Simulation summary

Q: What does HSE06 give for Cd4SSe3 (space group Pmn2_1, no. 31) (at 4.5 GPa) (remark: without LO-TO splitting)?
A: The highest phonon wavenumber at q = 0 (without LO–TO splitting) is 296 1/cm.

Task: estimate the HSE06 result for NbV (space group Fd-3m, no. 227) (remark: doubtful: a missing or small moment may come from starting with too little spin, or none; without LO-TO splitting).
Answer: highest phonon wavenumber at q = 0 (without LO–TO splitting) 234 1/cm

Task: estimate the r2SCAN result for Nb2Mo3 (space group R-3m) (remark: without LO-TO splitting).
Answer: highest phonon wavenumber at q = 0 (without LO–TO splitting) 245 1/cm

Q: What does r2SCAN give for InFe2B2 (space group Cmmm, no. 65) (remark: not the ground state; without LO-TO splitting)?
A: The highest phonon wavenumber at q = 0 (without LO–TO splitting) is 904 1/cm.

Q: What does r2SCAN give for In2Al2P3Sb (space group R3m) (+1% biaxial strain in the (11-20) plane) (remark: without LO-TO splitting)?
A: The highest phonon wavenumber at q = 0 (without LO–TO splitting) is 428 1/cm.

Task: estimate the r2SCAN result for CaYLiS3 (space group C2/m) (remark: without LO-TO splitting).
Answer: highest phonon wavenumber at q = 0 (without LO–TO splitting) 413 1/cm

Task: estimate the GAM result for Li2KRbSe2 (space group P4mm, no. 99) (remark: without LO-TO splitting).
Answer: highest phonon wavenumber at q = 0 (without LO–TO splitting) 330 1/cm

Task: estimate the HSE06 result for ZnCu2Br4 (space group P-42m, no. 111) (remark: without LO-TO splitting).
Answer: highest phonon wavenumber at q = 0 (without LO–TO splitting) 202 1/cm

Q: What does rVV10 give for Pt3HfS8 (space group P-3m1, no. 164) (remark: without LO-TO splitting)?
A: The highest phonon wavenumber at q = 0 (without LO–TO splitting) is 322 1/cm.

Q: What does LDA give for SiH3I (space group Pmn2_1, no. 31) (at 3 GPa) (remark: without LO-TO splitting)?
A: The highest phonon wavenumber at q = 0 (without LO–TO splitting) is 2150 1/cm.

Q: What does r2SCAN give for Nb3Sc4Se (space group Cmmm, no. 65) (remark: without LO-TO splitting)?
A: The highest phonon wavenumber at q = 0 (without LO–TO splitting) is 295 1/cm.

Task: estimate the r2SCAN result for Sn5Si3 (space group P-43m, no. 215) (remark: without LO-TO splitting).
Answer: highest phonon wavenumber at q = 0 (without LO–TO splitting) 333 1/cm

Task: estimate the r2SCAN result for BiNa2Cs (space group Pmmn, no. 59) (under uniaxial strain of -0.5% in the [010] direction) (remark: without LO-TO splitting).
Answer: highest phonon wavenumber at q = 0 (without LO–TO splitting) 183 1/cm

Task: estimate the PET-OMAD-S (machine-learned potential) result for γ′-AlPt3 (-1.2% (001) biaxial strain) (remark: without LO-TO splitting).
Answer: highest phonon wavenumber at q = 0 (without LO–TO splitting) 225 1/cm

Task: estimate the HSE06 result for alpha-ThSi2-type LaGe2 (+1.5% [001] uniaxial strain, lateral dimensions fixed) (remark: without LO-TO splitting).
Answer: highest phonon wavenumber at q = 0 (without LO–TO splitting) 213 1/cm

Q: What does HSE06 give for Pb2Mn (space group I4/mcm, no. 140) (remark: without LO-TO splitting)?
A: The highest phonon wavenumber at q = 0 (without LO–TO splitting) is 172 1/cm.